Calculated properties

orthorhombic Ca4SeS2Te (Pmmm, no. 47) was studied in r2SCAN meta-GGA (remark: without LO-TO splitting), where its highest zone-center phonon equals 268 cm⁻¹. monoclinic Rb2Sn2SbBi (Cm, no. 8) was studied in HISS, where its volume equals 40 Å³ per atom. orthorhombic La5P4As (Immm, no. 71) was studied in SevenNet-l3i5 (machine-learned potential), where its shear modulus (Hill average) equals 36.79 GPa, its Young's modulus (Hill average) equals 94.38 GPa, its Poisson's ratio (Hill average) equals 0.283, its longitudinal speed of sound in a polycrystal equals 4.790 km/s, its transverse speed of sound in a polycrystal equals 2.636 km/s and its elastic Debye temperature equals 288.0 K. Within DFT (PBEsol), tetragonal AgCu5 (P4/mmm, no. 123) (-0.75% uniaxial strain along [110]) is found to have a lowest optical phonon at the zone centre (negative if imaginary) of 79.79 cm⁻¹.